Simulation summary

| compound | space group | functional | remark | heat of formation [eV atom⁻¹] |
|---|---|---|---|---|
| Ta2Mo5 | I4/mmm | rev-vdW-DF2 | doubtful: it includes the strain energy of another functional's geometry | -0.09 |
| Ta3VPd4 | I4mm | DFT (LDA) | doubtful: it includes the strain energy of another functional's geometry | -0.29 |